Compound  Symmetry  Case  Method  Result
HfPt2Ni  I4/mmm, #139  -  DFT-PBEsol  near-Fermi-level density of states (DOS, window half-width ≈ 0.2 eV) 0.545 states/eV per atom; average Fermi velocity 3.575 10⁵ m/s; unscreened plasma energy averaged over polarisation directions 4.094 eV; basal-plane Drude plasma energy ħω_p 4.002 eV; c-axis Drude plasma frequency 4.272 eV; direction-averaged ρλ 14.84 10⁻¹⁶ Ω m²
NbTaV  Imma, #74  [100]–[001] shear strain: +4.5%  DFT-r2SCAN  near-Fermi-level density of states (DOS, window half-width ≈ 0.2 eV) 1.229 states/eV per atom; strain energy per atom 4.795 meV/atom; tangential stress 2.046 GPa
Ga4N3As  P3m1, #156  uniaxially strained by -3% along [1-100]  DFT (LDA)  near-Fermi-level density of states (DOS, window half-width ≈ 0.2 eV) 0.131 states/eV per atom
MoTiSi3C5  P3m1, #156  -  DFT-r2SCAN  near-Fermi-level density of states (DOS, window half-width ≈ 0.2 eV) 0.299 states/eV per atom
GaGe2Bi  I-42d  -  N12  near-Fermi-level density of states (DOS, window half-width ≈ 0.2 eV) 0.105 states/eV per atom
ScZrN  P-6m2, #187  -  MS-PBEl  near-Fermi-level density of states (DOS, window half-width ≈ 0.2 eV) 0.373 states/eV per atom
TaB3  C2/m, #12  -  DFT-PBEsol  near-Fermi-level density of states (DOS, window half-width ≈ 0.2 eV) 0.171 states/eV per atom; shear modulus (VRH average) 195.2 GPa; polycrystalline Young's modulus (Hill) 465.2 GPa; ν_VRH 0.192; longitudinal acoustic velocity (polycrystalline average) 7.496 km/s; shear sound speed (polycrystalline) 4.629 km/s
VMoP2  Pmc21, #26  -  DFT-PBEsol  near-Fermi-level density of states (DOS, window half-width ≈ 0.2 eV) 0.605 states/eV per atom; shear modulus (VRH average) 127.4 GPa; polycrystalline Young's modulus (Hill) 314.0 GPa; ν_VRH 0.232; longitudinal acoustic velocity (polycrystalline average) 7.554 km/s; shear sound speed (polycrystalline) 4.461 km/s